* TiN(100) surface with one Ti atom 2.2 Å below it replaced by Ta: r²SCAN+rVV10 on rescaled rev-vdW-DF2 geometries (remark: the same calculation in rev-vdW-DF2 missed its lab check on pure metals; reference state: run without spin, though it may be magnetic) segregation energy relative to the equivalent site 4.2 Å below the surface (negative if this site is favored) 0.07 eV
* gold (space group Fm-3m), He in an interstitial site at the intrinsic (111) stacking fault: PBEsol on rescaled r²SCAN geometries (VASP) (remark: not checked against measurements) minimum segregation energy over the fault sites (E_seg < 0 when bound) -0.066 eV
* Zr in place of one Si atom 1.4 Å below the Si-terminated MnP-type RhSi(011) surface, axes b < a < c: rev-vdW-DF2 (remark: this method missed its lab check on pure metals; a whole plane shifted sideways, so it may depend on the slab's size; reference state: a whole plane shifted sideways, so it may depend on the slab's size) segregation energy relative to the equivalent site 4.2 Å below the surface (negative if this site is favored) -0.09 eV
* aluminum nitride (space group F-43m), Mg substituting for Al at an intrinsic stacking fault (ISF) on (111), net charge -1 e: r²SCAN (VASP) (remark: not checked against measurements; uncertain by about 0.02 eV from the potential step across the fault) dopant segregation energy at the site closest to the fault plane, taken from the side of the polar fault with the lower dopant energy, negative values meaning segregation is favored 0.255 eV, dopant segregation energy at the most favorable site near the fault, taken from the side of the polar fault with the lower dopant energy, negative values meaning segregation is favored -0.022 eV